crystal & symmetry & case & method & remark & result \\
\hline
Ni2B (dinickel boride) & I4/mcm & [001] axis strained uniaxially by -2.4% & PBEsol+DMFT & - & long-time d-shell moment in the paramagnet (maximum over sites) 0.082 Bohr magnetons; maximum equal-time d-shell moment 1.039 Bohr magnetons; mass enhancement factor 1.370 \\
Zn4Cu & I4/mmm & - & MACE-MPA-0 (machine-learned potential) & - & single-crystal elastic constant C44 22.98 GPa; polycrystalline Poisson's ratio ν (Hill average) 0.360; longitudinal acoustic velocity (polycrystalline average) 3.733 km s⁻¹; vt (polycrystal) 1.746 km s⁻¹; θD^el 242.7 K \\
Pd2AuSn & Fm-3m & - & LDA & - & volume per atom 16.2 A^3/atom \\
SnCGe2 & P-4m2 & at the lattice parameters of SnSiGe2 & r2SCAN & doubtful & mean carrier speed at the Fermi energy 3.065 10⁵ m/s \\
In4Al4NAs7 & R3m & - & PBEsol+D3 & doubtful: it includes the strain energy of another functional's geometry & formation energy per atom -0.29 eV atom⁻¹ \\
CdScGaSe2Te2 & C2 & - & PBEsol & - & B0 26 GPa \\
Fe4AlGaB4 & C2/m & - & r2SCAN & - & calculated band-gap energy 0.00 eV \\
Ca2PtRh3 & R-3m & - & HSE06 & - & formation energy per atom -0.64 eV atom⁻¹ \\
TiTaC2 & R3m & - & r2SCAN & - & volume per atom 10.9 A^3/atom \\
Na3EuBi2S6 & C2/m & - & PBEsol & - & density of electronic states g(E) within roughly 0.4 eV on either side of the Fermi level 0.773 states/eV per atom; electron spin polarization in an energy window around EF 76.75 %; G_Hill 24.09 GPa; E_VRH 60.84 GPa; max. atomic spin moment ms 6.384 Bohr magnetons; excess enthalpy over a mechanical mixture of R-3m NaEuS2 and R-3m NaBiS2 6.319 meV/atom \\
V8Ir & I4/mmm & - & TM & - & density of electronic states g(E) within roughly 0.2 eV on either side of the Fermi level 1.115 states/eV per atom \\
ZnHfO3 & R-3 & - & DD-RSH-CAM & - & calculated minimum direct band gap 7.260 eV \\